Calculated properties

Crystal, Space group, Case, Theory, Computed band gap [eV]
C7H7NO3Te, "P-1, no. 2", -, r2SCAN+D3(BJ), 1.71
Ag2 Cu1 Fe1 O4, "P2/m, no. 10", "+2.25% shear, axes [010] and [001]", PBEsol, 0.00
Ge7 S6 Se1, "R-3, no. 148", -, HSE06, 0.46
Au1 La1 Se2, "Pc, no. 7", -, optPBE-vdW, 1.74
Ir1 Pd1, "I41/amd, no. 141", -, HISS, 0.00
Ba1 O3 Si1, "Pm-3m, no. 221", in the SrSiO3 lattice, HSE06, 4.60
N1 O1 V1 Y1, "P4/mmm, no. 123", -, r2SCAN, 1.08
As1 Nb9 O25, "P4/n, no. 85", [110] axis strained uniaxially by -3%, HSE06, 3.76
Cd1 Ga2 La3 Rh2, "Amm2, no. 38", in the La3Rh2InGa2 lattice, HSE06, 0.00
Fe1 Ir1 Se3, "Cmc21, no. 36", -, LDA, 0.00
ordered FeSi0.25Ge0.75, "Cm, no. 8", in the ferromagnetic phase, WC, 0.00
SmFeGe, P4/nmm, -, PBEsol+U+SOC, 0.00
AuRhO2, R-3m, -, TASK, 0.78
Nb1 O9 Pb3 Ta1 Zn1, "P3m1, no. 156", -, mTASK, 4.37
Cu1 Fe1 Hf4 P2, "Pm, no. 6", [001] axis strained uniaxially by +3%, HSE06, 0.00
Co1 P1 Se1, "P21/c, no. 14", under biaxial strain of -1.2% in the (100) plane, r2SCAN, 0.30